r²SCAN predicts that Fe_Al in AlN (defect charge +2, spin magnetic moment 3 μB) (remark: rough, as its electronic state depends on the k-points; the force constants are rough) has a stretching force constant between Fe and N (the nearest N) of 9.9 eV/Å² and a stretching force constant between Fe and N (the 2nd to 4th nearest N) of 10.9 eV/Å².